DFT results

With r2SCAN, we obtain for a C–S defect pair (CSi–SSi) in diamond cubic silicon (q = 0) (remark: such values missed their lab check; one k-point can split like atoms by about 0.3 eV; the frozen core may make Si's shifts 10 to 20% too large) an initial-state E_B(defective) − E_B(pristine) for Si 2p, averaged over 3 atoms 2.6 Å from the defect center of 0.13 eV, an initial-state E_B(defective) − E_B(pristine) for Si 2p, averaged over 3 atoms 3.2 Å from the defect center of 0.88 eV, an initial-state E_B(defective) − E_B(pristine) for Si 2p, averaged over 2 atoms 3.8 Å from the defect center of 0.00 eV, an initial-state E_B(defective) − E_B(pristine) for Si 2p, averaged over 3 atoms 4.7 Å from the defect center of -0.28 eV, an initial-state E_B(defective) − E_B(pristine) for Si 2p, averaged over 3 atoms 5.1 Å from the defect center of 0.07 eV and an initial-state E_B(defective) − E_B(pristine) for Si 2p, averaged over 2 atoms 5.4 Å from the defect center of -0.17 eV.